First-principles data

H2MnOCl2 (100) surface [Pnma], 8.9-Å-thick slab by PBEsol+U → magnetic moment 0.83 μ_B/atom
Al5Ni2Zr (100) surface [I4/mmm], 10.0-Å-thick slab by PET-MAD-S 1.6 (machine-learned potential) → surface energy σ 1.86 J m⁻²
ScInN2 (010) surface [Pmc21], 6.1-Å-thick slab by r2SCAN → VBM depth below vacuum 5.38 eV
Sn4Cu3MgCa2 [C222], substitutional Li impurity at the Ca site (Li_Ca), 1-in-6 replacement by r2SCAN → a-axis lattice constant 6.173 Å, lattice parameter b 6.176 Å, c 11.56 Å, average of the 16 shortest interatomic distances from the doping site 3.479 Å, change in cell volume per atom -0.406 %
SrAsH [R3m], neutral As vacancy defect (Vac_As), 36-atom simulation cell, with respect to the elemental phases by r2SCAN (remark: doubtful) → formation energy 2.40 eV
Cd4MgS2Te3 [R3m] by PET-OMAD-S+D3(BJ) (machine-learned potential) → elastic stiffness coefficient c44 10.57 GPa, ν (Hill average) 0.378, vL (polycrystal) 3.546 km/s, polycrystalline shear wave velocity 1.568 km/s, Debye temperature ΘD from the average sound velocity 171.8 K
zinc silicate [R-3] by r2SCAN → a-axis lattice constant 13.94 Å, c 9.288 Å, mass density 4.259 g cm⁻³, ⟨dNN⟩ 1.720 Å, average distance from Si to its 4 nearest neighbors 1.634 Å [observed: a = 13.94, c = 9.309 Å (willemite, phenacite type), density 4.17 g/cm³ (willemite, X-ray density from cell)]
Pd2CoHf6 (010) surface [Amm2], 20.6-Å-thick slab by r2SCAN → work function 4.25 eV
Hf2Y4As5P [Cm] by BEEF-vdW → density of states within about 0.4 eV of the Fermi energy 0.288 states/eV per atom, Y2HfP3–Y2HfAs3 mixing energy (P-3m1 endmembers as reference) -0.003 meV/atom
ZrCo3Si2 [P6/mmm], Ga substituting for Si, 1 in 12 by PBEsol → density of states within about 0.4 eV of the Fermi energy 0.682 states/eV per atom
TaNb5Se24I2 [Cccm] by PBEsol (remark: doubtful: the cell and its end members may not have kept one structure) → Nb3Se12I–Ta3Se12I mixing energy (P4/mnc endmembers as reference) -2.99 meV/atom
Ta2CSb2 [R-3m], Zr substituting for Ta, 1 in 14 by rVV10 → density of states within about 0.4 eV of the Fermi energy 0.483 states/eV per atom
rhenium ditelluride, neutral Te vacancy defect (Vac_Te) (site 2 of 4) in a sheet, 36 atoms per supercell by HSE06 (remark: doubtful) → VBM depth below vacuum 4.76 eV
HgCu2SiS2Se2 [C2], substitutional vanadium impurity at the Si site, 1-in-4 replacement by PBEsol+SOC (remark: doubtful: the moment doesn't fit the electron count, so bands are partly filled on this k-mesh) → M_tot per cell 0.892 μB, highest spin moment of any atom 1.037 μB, maximum absolute local orbital moment 0.036 μB
Au4Sr5Ge (110) surface [P4/mmm], 10.6-Å-thick slab by HSE06 → density of states within about 0.2 eV of the Fermi energy 0.478 states/eV per atom
Al6Ge5 [R-3c], substitutional Sb impurity at the Ge site (Sb_Ge) (6-fold site), 1-in-30 replacement by BEEF-vdW (remark: doubtful: it includes the strain energy of another functional's geometry) → substitution energy E_sub 0.70 eV
CuAuZr (100) surface [I4mm], 8.5-Å-thick slab by LDA → density of states within about 0.2 eV of the Fermi energy 0.739 states/eV per atom
AlTlSe2 [I4/mcm] by HSE06 → computed E_gap 1.10 eV
Zn3Hg2S5 (100) surface [Imm2], 5.9-Å-thick slab by r2SCAN+rVV10 (remark: doubtful: it includes the strain energy of another functional's geometry) → surface energy σ 0.55 J m⁻²
InIr2Nb2 [P4/mbm] by PET-OMat-S (machine-learned potential) → cell volume per atom 17.8 Å3/atom
KSnBr3 [Cmcm], (100) surface, 6.4 Å film by r2SCAN → VBM depth below vacuum 4.28 eV
delta-Al3Ni2 [P-3m1], (11-20) surface, 4.0 Å film by LDA → density of states within about 0.2 eV of the Fermi energy 0.707 states/eV per atom
zinc polonide [F-43m], neutral F in an interstitial position (F_i), Zn-rich environment, 32 atoms per supercell by PET-MAD-S 1.6 (machine-learned potential) → formation energy -2.20 eV
TiMo2 [I4/mmm], Zr substituting for Ti, 1 in 9 by N12 → density of states within about 0.4 eV of the Fermi energy 0.889 states/eV per atom